Compound	Symmetry	Functional	Result
monoclinic ordered CsAgSe₀.₅S₀.₅	P2₁/m, No. 11	r2SCAN+rVV10	average QTAIM atomic volume of Cs 42.0 Å3; average QTAIM atomic volume of Ag 32.3 Å3; average QTAIM atomic volume of Se 40.6 Å3; average QTAIM atomic volume of S 34.3 Å3
orthorhombic Ga₂PtBa	Cmcm, No. 63	r2SCAN meta-GGA	4p-projected electron count per Ga site in the occupied bands 2.4; gallium 4p band centre (filled states only, Fermi level at zero) -2.95 eV